Calculated properties

dibismuth trisulfate in C2/c
functional: r²SCAN
hole effective mass along the b axis: 2.2 m_0
hole effective mass at 4° from the c axis: 7.7 m_0
effective hole mass along a direction tilted 4° from the normal to the b–c plane: 19 m_0

RbAg2SbS4 in I-42m
functional: r2SCAN+rVV10
in-plane (ab) hole effective mass: 0.54 m_0
hole effective mass along the c axis: 0.99 m_0

orthorhombic cadmium metastannate
functional: r²SCAN
hole effective mass along the c axis: 1.6 m_0
a-axis hole mass m$_{h}$,a: 3.1 m_0
hole effective mass along the b axis: 4.5 m_0

Pm$_{2}$GeI$_{2}$ in P$\bar{3}$m1
functional: r2SCAN+rVV10
in-plane (ab) hole effective mass: 0.72 m_0
hole effective mass along the c axis: 7.6 m_0

Li$_{2}$BaAsH in Cmcm
functional: r²SCAN
hole effective mass along the c axis: 0.23 m_0
a-axis hole mass m$_{h}$,a: 0.44 m_0
hole effective mass along the b axis: 3.9 m_0

La$_{6}$FeGe$_{2}$S$_{14}$ in P3
functional: r²SCAN
hole effective mass along the c axis: 2.4 m_0

K3MnCl5 in I4/mcm
functional: r2SCAN+U+rVV10
in-plane (ab) hole effective mass: 16 m_0
hole effective mass along the c axis: 21 m_0

Na2CoPd2O6 in C2/m
functional: r2SCAN+U
hole effective mass at 5° from the a axis: 5.8 m_0
hole effective mass along the b axis: 33 m_0
hole mass 5° off the ab-plane normal: 42 m_0

BiCoSeO$_{6}$ in P$\bar{3}$1c
functional: r2SCAN+U
in-plane (ab) hole effective mass: 1.7 m_0
hole effective mass along the c axis: 0.97 m_0

FrK2Cu3P2 in R-3m
functional: r2SCAN+rVV10
in-plane (ab) hole effective mass: 0.86 m_0
hole effective mass along the c axis: 1.5 m_0

Cs$_{2}$Li$_{2}$CoO$_{4}$ in P$\bar{1}$
functional: r2SCAN+U
hole effective mass at 3° from the b axis: 5.0 m_0

CsTi(C$_{2}$O$_{4}$)$_{2}$·5H$_{2}$O in P2$_{1}$/m
functional: r2SCAN+U+rVV10
hole effective mass along the b axis: 26 m_0

Zn$_{2}$MnO$_{3}$ in Cc
functional: r2SCAN+U
effective hole mass along a direction tilted 6° from the normal to the b–c plane: 1.1 m_0
hole effective mass along the b axis: 2.8 m_0
hole effective mass at 6° from the c axis: 6.3 m_0

BiCrI$_{6}$ in C2
functional: r2SCAN+U+rVV10
effective hole mass along a direction tilted 3° from the normal to the b–c plane: 1.1 m_0
hole effective mass at 3° from the c axis: 2.0 m_0
hole effective mass along the b axis: 2.2 m_0

SnAs$_{2}$Se$_{4}$ in R$\bar{3}$m
functional: r2SCAN+rVV10
in-plane (ab) hole effective mass: 0.41 m_0
hole effective mass along the c axis: 0.23 m_0

Cu2In2SiS6 in Cc
functional: r²SCAN
hole effective mass along the b axis: 1.4 m_0
hole effective mass at 4° from the c axis: 2.1 m_0
effective hole mass along a direction tilted 4° from the normal to the b–c plane: 3.9 m_0